First-principles data

OH-terminated amorphous Ta2O5 (4.7 OH nm⁻²), reaction C4H12NOSi* + H2O → C4H13NOSi + OH* at a full inhibitor layer of bis(dimethylamino)dimethylsilane (bound by SiMe2(NMe2)2 + H* → SiC4H12N* + C2H7N; 3.1 per nm²), 1.27 nm² surface unit cell by r2SCAN+rVV10 (remark: one patch of a glass that a learned potential made; the slab has a lower form) → O-Ta distance of the bond formed in the reaction, in the product geometry 1.93 angstrom
gas-phase reaction GaH2(NHtBu) → GaH2(NH2) + Me2C=CH2 by CCSD(T)//PBE0-D3(BJ) (remark: not checked against measurements) → ΔH^‡(298 K), single step 310.7 kJ mol⁻¹